Computed values

Formula	Space group	Case	Functional	Remark	Total magnetic moment per atom [μ_B/atom]
Mn2CuAl5	Amm2	-	DFT-PBEsol	-	0.5
ScPd2Ni	P4/mmm	ferromagnetic	BEEF-vdW	-	0.0
BaEr2NiO5	Immm	-	PBEsol+SOC	-	0.8
MnZnF4	P-1	-	PBEsol+U	not the ground state	0.8